Computed values

Cs2FI (P4/mbm) | DFT-LDA | calculated VBM–CBM gap: 3.05 eV